amorphous Ga-Zn oxide (Ga:Zn = 5:1), O atom (neighbours Ga at 1.79 Å (which has 4 O), Ga at 1.88 Å (4 O), Ga at 1.91 Å (5 O)), defect-free, quenched sample 2
functional: r2SCAN
remark: not checked against measurements; a learned potential made the glass
initial-state O 1s core-level binding energy shift relative to the O average in the defect-free film: 0.72 eV

the gas-phase reaction AlH2(EtCp) → AlH2(CH3) + cyclo[C(CH2)CHCHCHCH]
functional: r2SCAN+rVV10//PBE0-D3(BJ)
remark: not checked against measurements
ΔH_298K of reaction: 169.4 kJ mol⁻¹

[WO₂F₄]²⁻ anion in water, geometry: octahedral, multiplicity: 1
functional: ωB97M-V/SMD//B3LYP-D4 with no outer waters
HOMO energy: -10.140 eV
ε_LUMO (orbital may be diffuse): 0.990 eV
implicit solvation energy: -853.6 kJ mol⁻¹
total dipole moment (COM origin): 1.19 D

freestanding HfO₂ membrane with (001) faces and 6 cation layers, derived from the polar oIII polymorph (Pca2_1), polar axis [001], adsorbates: Cl⁻ (positive face) and H⁺ (negative face), 1 each per 26 Å²
functional: one-shot HSE06 on r2SCAN+rVV10 orbitals and geometries
remark: not checked against measurements; sensitive to the arrangement of H; the k-mesh can miss a band edge
electron affinity E_vac − EC (bulk EC, surface with positive bound polarization charge): 1.76 eV
depth of the bulk conduction band minimum below the vacuum level of the negative polar face: 1.36 eV

reaction AlH3(N(CH3)3)* → AlH3* + N(CH3)3* on Al/Ni-terminated NiAl(110) precovered with 22.4 Ni per nm², surface cell area 0.94 nm²
functional: harmonic transition-state theory on rev-vdW-DF2
remark: this method missed its lab check on clean surfaces' barriers; the barrier may be far too high, as the path may not begin at the reactant's lowest pose; only an estimate, as no saddle converged; may be too fast, as any rise to the separated fragments isn't counted
log10 of the reactive sticking coefficient at 300 °C: 0.0

gas-phase EI fragmentation SiFClBr + e⁻ → [SiClBr]⁺ + F + 2e⁻
functional: PBE0-D3(BJ)//ωB97X-D3(BJ)
remark: not checked against measurements
0 K thermochemical limit for the reaction: 13.91 eV

Ru(0001) (clean surface), ordered monolayer of the thiol C10H5F17S (R-SH → RS* + ½ H2, R = 1H,1H,2H,2H-perfluorodecyl), grafting density 3.17 molecules/nm², 2 per simulation cell
functional: r2SCAN+rVV10 on rev-vdW-DF2 geometries
remark: not checked against measurements
reaction energy per molecule relative to the uncoated surface and gas-phase molecules (negative = favorable): -3.17 eV
work function of the bare surface: 5.17 eV

Mo((CH3)3CN)2(N(CH3)2)2 adsorbed on Mo(110) precovered with 3.4 N(CH3)2 per nm², 1.75 nm² cell
functional: optB88-vdW//rev-vdW-DF2
remark: the same calculation in rev-vdW-DF2 missed its lab check on clean surfaces
adsorption energy E_ads (negative = bound): -0.91 eV

hydroxylated (0001) surface of α-Al₂O₃ at a bridging OH coverage of 15.3 nm⁻², band of the bend of OH bonded to two Al (the 4th highest in wavenumber of 4 such; one mode per cell) at the reacting site after the step O-H* + MoOCl4 → O-MoOCl3* + HCl, cell area 1.4 nm²
functional: PBEsol
remark: such values missed their lab check in r2SCAN+rVV10; the product may have lower forms; less sure, as it couples to atoms that were held
harmonic frequency: 765 cm⁻¹

TaCl₅ on alpha-cristobalite SiO₂(101) bearing 4.9 surface Si-CH₃ groups per nm², intact molecule, surface coverage 0.61 nm^-2
functional: r2SCAN+rVV10
shortest bond length between an Ta atom of the adsorbate and an H atom of the surface: 2.61 Å
largest change in Ta-Cl bond length on adsorption: 0.036 Å

gaseous pyrrole, C atom (bonded to H, N and C; one of 2 alike), free molecule
functional: r2SCAN ΔSCF on r2SCAN+rVV10 geometries
C 1s core-electron binding energy (CEBE) relative to vacuum after calibration to a single measured line: 290.76 eV
ΔBE(C 1s) vs. gas-phase CH₄ (reference C bonded to 4 H): -0.08 eV
C 1s initial-state shift vs. C bound to 4 H in CH₄(g): 1.06 eV
final-state component ΔE_final of the C 1s shift from C bonded to 4 H in CH₄ gas: -1.14 eV

tantalum metal (Im3̄m, #229), [001]-oriented step edge on the (110) face, unreconstructed, monatomic step, from vicinal (210), terrace width 7.0 Å
functional: r2SCAN+rVV10 on rescaled PBEsol geometries
remark: this method missed its lab check
step formation energy E_step per unit cell along the step: 489 meV
step formation energy β per unit length: 148.1 meV/Å

Al/Co-terminated CoAl(110) with one Al atom 2.1 Å below the surface replaced by C, C moves off-site on relaxation
functional: RPBE on rescaled rev-vdW-DF2 geometries
remark: the same calculation in rev-vdW-DF2 missed its lab check on pure metals
substitutional defect formation energy (μ_C from gaseous CH₄ minus 2 H₂, μ_Al from bulk solid Al): 4.36 eV
energy of segregation from the corresponding site 4.1 Å deep to this site (negative if favorable): -0.80 eV

B–O bond cleavage in the borosilicate glass cluster model [B(OH)₃-OSiH₃]⁻ by OH⁻ in aqueous solution, extra explicit H2O: 3, etchant: 1 mol/L, mechanism: dissociative
functional: LC-ωPBE-D3(BJ)/SMD//B3LYP-D4
remark: this method missed its lab check; the change with temperature is unreliable; continuum solvation is poor at so high a charge
log10 of the reaction rate per bond in 1/s from the Eyring equation at 80 °C with 1 M etchant: 1.2

gaseous GaCpMe2⁻, doublet, rearranged, anion of: (cyclopentadienyl)dimethylgallium
functional: ωB97X-D3(BJ)
zero-point vibrational energy (ZPVE): 4.163 eV

dissociative (e,2e) reaction of gas-phase RhF(NH₂) leading to neutral Rh(NH₂) and the F⁺ ion
functional: ωB97M-V//ωB97X-D3(BJ)
remark: not checked against measurements; a ground state's spin is unsure
0 K thermochemical limit for the reaction: 21.61 eV

isolated neutral Fe–Au atom pair, energies in the center-of-mass system, collision at zero impact parameter, lowest state found
functional: scalar-relativistic ωB97M-V
remark: not checked against measurements
turning-point distance for a collision energy of 1000 eV: 0.652 Å
turning-point distance for a collision energy of 3000 eV: 0.4741 Å

iridium (Fm3̄m, #225), isolated [111] nanowire with a diameter of 0.57 nm, made, 12 atoms per unit cell
functional: r2SCAN
remark: not checked against measurements; magnetic here, unlike the bulk, perhaps spuriously
per-atom excess energy E_exc vs. bulk (0 K): 2.021 eV atom⁻¹
excess energy per unit nominal surface area at 0 K: 3.24 J/m^2

gas-phase dissociative ionization e⁻ + BH2(iPr) → BH(iPr)⁺ (rearranged) + H + 2 e⁻
functional: r2SCAN-D4//ωB97X-D3(BJ)
remark: not checked against measurements
0 K thermochemical limit for the reaction: 10.87 eV

gas-phase reaction La(NMe2)3 → LaH(NMe2)2 + MeN=CH2
functional: PBE0-D3(BJ)
remark: not checked against measurements; the saddle lies below the separated products
one-step enthalpic barrier at 298 K: 120.2 kJ mol⁻¹
Δ‡S (one step, 298 K, 1 bar): 6 J/(mol K)

aqueous species B(C₂H₄NO₂)(OH)₃⁻, tetrahedral, singlet, ligand bound by 1 amine N; ligand, in any protonation state: glycinate
functional: ωB97M-V/SMD//B3LYP-D4 with no outer waters
HOMO energy: -9.830 eV
ε_LUMO (orbital may be diffuse): 0.810 eV
implicit solvation energy: -335.4 kJ mol⁻¹
total dipole moment (COM origin): 11.83 D

bare RuO₂(110) facet, reaction SiMe3(NMe2) → SiMe3* + NMe2* (dissociative adsorption), 1.18 nm² surface cell
functional: RPBE//r2SCAN+rVV10
remark: not checked against measurements; its electronic state is in doubt; r2SCAN+rVV10's magnetism here may be an artefact
pre-reaction adsorption energy, negative when bound: 0.43 eV
energy change on going from the separated reactants to the product: -0.91 eV

gas-phase dissociative ionization e⁻ + HiPr-fmd → (CH3)2CHNHCHNC(CH3)2⁺ + H + 2 e⁻, parent molecule: N,N'-diisopropylformamidine
functional: r2SCAN-D4//ωB97X-D3(BJ)
0 K thermochemical limit for the reaction: 8.67 eV

Si (Fd-3m), recoiling Si atom, bonded to 4 Si, 144-atom cell at 0 K, kicked along [0.84 -0.49 -1], 15° from pointing at a bonded neighbour, on a line that passes 0.6 Å from the Si atom 2.3 Å ahead, one trajectory after a recoil of 14.3 eV
functional: HSE06 on r2SCAN geometries
remark: not checked against measurements
maximum potential energy along the trajectory relative to the perfect crystal: 12.46 eV